DFT results

rock-salt MnO in Fm-3m
functional: revPBE+D3
remark: D3 may have made this false
ω$_{TO}$(Γ): 169 cm^-1
experiment: zone-centre TO phonon 262 cm⁻¹ (main resonance of two-oscillator fit, IR reflectivity oscillator fit)

cubic SrF2 in Fm-3m
functional: LAK
ω$_{TO}$(Γ): 240 cm^-1
experiment: zone-centre TO phonon 217 cm⁻¹ (fluorite, infrared-active F1u mode)